DFT results

Q: What does transition-state theory on r2SCAN+rVV10 give for the reaction C6H5S* + H2O → PhSH + OH* at a full inhibitor layer of benzenethiol (bound by PhSH → C6H5S* + ½ H2; 1.9 per nm²) on bare Ru(0001) (1.57 nm² cell, gas at 10 Pa) (remark: this method missed its lab check on layers' densities and losses; the loss may only thin the layer)?
A: The base-10 logarithm of the per-site net rate in s⁻¹ at 150 °C, assuming no competing reactions is -38.3, the base-10 logarithm of the per-site net rate in s⁻¹ at 250 °C, assuming no competing reactions is -29.5, the base-10 logarithm of the per-site net rate in s⁻¹ at 350 °C, assuming no competing reactions is -23.5 and the base-10 logarithm of the per-site net rate in s⁻¹ at 450 °C, assuming no competing reactions is -19.2.

Task: estimate the optB88-vdW//r2SCAN+rVV10 result for the reaction Hf(NO3)4 → HfN4O12* (with its ring open) at a full inhibitor layer of butanethiol (bound by BuSH → C4H9S* + ½ H2; 6.1 per nm²), less one molecule per cell, on bare W(110) surface (supercell area of 1.48 nm²) (remark: not checked against measurements; other bonds change too; the inhibitors move aside, over an unknown barrier; the reference layer relaxed to a lower form).
Answer: ΔEr for forming the adsorbed products from the non-interacting reactants -10.47 eV

Q: What does transition-state theory on rev-vdW-DF2//r2SCAN+rVV10 give for the reaction Hf(NMe2)4 → HfC8H24N4(H)* (in which the surface's O-H bond parts, with what it took from the surface in brackets; Hf(NMe2)4 = tetrakis(dimethylamido)hafnium) at a full inhibitor layer of p-toluidine (bound by toluidine + OH* → C7H8N* + H2O; 4.2 per nm²), less one molecule per cell, on a-HfO2 with an OH site density of 6.7 sites/nm² (A = 1.19 nm², P = 10 Pa) (remark: not checked against measurements; one patch of a glass that a learned potential made; with estimated vibrations)?
A: The Arrhenius activation energy Ea with the adsorbed state as initial state, T = 250 °C is 0.63 eV, the log10[k(250 °C)/s⁻¹] for the adsorbed precursor state reacting is 3.0, the log10 of the back-reaction rate constant in s⁻¹ at 250 °C is 9.7 and the log10 of the forward rate per site in s⁻¹ at 250 °C, ignoring the reverse reaction is -6.1.

Task: estimate the optB88-vdW//r2SCAN+rVV10 result for the reaction Hf(MeCp)2Me2 → Hf(MeCp)2Me* + Me* (Hf(MeCp)2Me2 = dimethylbis(methylcyclopentadienyl)hafnium) at a full inhibitor layer of aniline (bound by aniline → C6H6N* + ½ H2; 5.4 per nm²) on bare Cu(111) surface (supercell area of 1.48 nm²) (remark: not checked against measurements; a higher saddle may lie on the way; a surface atom is drawn up, over an unknown barrier; from a constrained structure, not a true saddle).
Answer: saddle-point energy relative to the isolated reactants 2.07 eV, surface reaction barrier starting from the adsorbed state 2.75 eV and TS energy on the inhibited surface relative to that on the uninhibited surface, each at its best site 2.16 eV

Task: estimate the optB88-vdW//r2SCAN+rVV10 result for the reaction O-[C3H9Si]* + Ni(dmap)2 → O-Ni(dmap)* + [C3H9Si]dmap (Ni(dmap)2 = bis(1-dimethylamino-2-propoxo)nickel) at a full inhibitor layer of (dimethylamino)trimethylsilane (bound by SiMe3(NMe2) + H* → SiC3H9* + C2H7N; 2.8 per nm²) on amorphous SiO2 with 4.1 OH per nm² (1.45 nm² cell) (remark: not checked against measurements; a higher saddle may lie on the way; crowded by its periodic images; one patch of a glass that a learned potential made; the slab has a lower form).
Answer: surface reaction barrier starting from the adsorbed state 2.72 eV

Task: estimate the optB88-vdW//r2SCAN+rVV10 result for the reaction N-H* + RuCp2 → N-Ru(C5H5)* + CpH (RuCp2 = bis(cyclopentadienyl)ruthenium) on (111) face of TiN with a complete NH adlayer in the bulk-continuation nitrogen sites (supercell area of 0.93 nm²) (remark: r2SCAN+rVV10 missed its lab check on barriers).
Answer: surface reaction barrier starting from the adsorbed state 2.98 eV and saddle-point energy relative to the isolated reactants 2.27 eV

Task: estimate the transition-state theory on optB88-vdW//r2SCAN+rVV10 result for the reaction Ru(cymene)* + H2 → Ru(H2)* + cymene on amorphous MoO3 with 4.1 OH per nm² (a model of molybdenum's native oxide), carrying the product of Ru(cymene)(chd) → Ru(cymene)* + chd (A = 1.46 nm², P = 10 Pa) (remark: not checked against measurements; a lower path may exist; from a constrained structure, not a true saddle; includes a rearrangement of the surface; one patch of a glass that a learned potential made; the precursor's own reaction is doubtful; with estimated vibrations).
Answer: Arrhenius activation energy Ea with the adsorbed state as initial state, T = 250 °C 1.14 eV and log10[k(250 °C)/s⁻¹] for the adsorbed precursor state reacting 3.2

Q: What does HSE06-D3(BJ)//r2SCAN+rVV10 give for the reaction Ru(tmm)(CO)3 → Ru(tmm)(CO)2* + CO (Ru(tmm)(CO)3 = tricarbonyl(trimethylenemethane)ruthenium) on bare amorphous Al2O3 (1.11 nm² cell) (remark: not checked against measurements; one patch of a glass that a learned potential made)?
A: The ΔEr for forming the adsorbed products from the non-interacting reactants is -0.18 eV, the ΔE, separated reactants → separated products is 0.04 eV and the ΔE_des (gaseous product) is 0.22 eV.

Q: What does transition-state theory on optB88-vdW//r2SCAN+rVV10 give for the reaction Ta(NtBu)(NMe2)3 → Ta(NtBu)(NMe2)2* + NMe2* (Ta(NtBu)(NMe2)3 = (tert-butylimido)tris(dimethylamido)tantalum) at a full inhibitor layer of aniline (bound by aniline → C6H6N* + ½ H2; 2.6 per nm²) on bare Mo(110) surface (A = 1.54 nm², P = 10 Pa) (remark: not checked against measurements; from a constrained structure, not a true saddle; with estimated vibrations)?
A: The log10[k(250 °C)/s⁻¹] for the adsorbed precursor state reacting is -24.3.

Q: What does HSE06-D3(BJ)//r2SCAN+rVV10 give for the reaction N-H* + Cu(hfac)2 → N-Cu(hfac)* + Hhfac (Cu(hfac)2 = bis(hexafluoroacetylacetonato)copper) on a-Si3N4 with 4.3 NH2/nm² and 4.3 NH/nm² (supercell area of 2.33 nm²) (remark: r2SCAN+rVV10 missed its lab check on barriers; an unconfirmed saddle; its edge-sharing tetrahedra may be unusually reactive; one patch of a glass that a learned potential made; the saddle may be that of another motion; the slab has a lower form)?
A: The saddle-point energy relative to the isolated reactants is -0.16 eV.

Task: estimate the transition-state theory on HSE06-D3(BJ)//r2SCAN+rVV10 result for bis(ethylbenzene)molybdenum adsorbed on amorphous Si2N2O (1.7 NH2/nm², 3.4 OH/nm², 3.4 NH/nm²) (A = 1.18 nm², P = 10 Pa) (remark: not checked against measurements; one patch of a glass that a learned potential made; the slab has a lower form).
Answer: lg θeq for molecular adsorption at 250 °C, with no reactions considered -4.6

Q: What does transition-state theory on rev-vdW-DF2//r2SCAN+rVV10 give for the reaction O-H* + Ru(cymene)(chd) → O-Ru(chd)(cymene·H)* (Ru(cymene)(chd) = (1,3-cyclohexadiene)(p-cymene)ruthenium) on wurtzite CoO(0001) with 5.7 bridging OH per nm² (a model of cobalt's native oxide) (1.40 nm² cell, gas at 10 Pa) (remark: this method missed its lab check on sticking probabilities; a lower path may exist; the product can fall back, so it assumes a further step that takes 1 s; this method nearly closes the oxide's gap; with estimated vibrations)?
A: The base-10 logarithm of the per-site net rate in s⁻¹ at 150 °C, assuming no competing reactions is -15.7, the base-10 logarithm of the per-site net rate in s⁻¹ at 250 °C, assuming no competing reactions is -15.8, the base-10 logarithm of the per-site net rate in s⁻¹ at 350 °C, assuming no competing reactions is -15.8 and the base-10 logarithm of the per-site net rate in s⁻¹ at 450 °C, assuming no competing reactions is -15.9.

Q: What does rev-vdW-DF2//r2SCAN+rVV10 give for the reaction Ge-H* + MoCl5 → Ge-MoCl4* + HCl on Si0.5Ge0.5(100) with Si–Ge dimers each carrying OH on the Si and H on the Ge, the OH alternating sides along the row (supercell area of 1.22 nm²) (remark: r2SCAN+rVV10 missed its lab check on barriers; a higher saddle may lie on the way; an unconfirmed saddle; one random arrangement of the alloy)?
A: The surface reaction barrier starting from the adsorbed state is 0.84 eV and the saddle-point energy relative to the isolated reactants is -0.61 eV.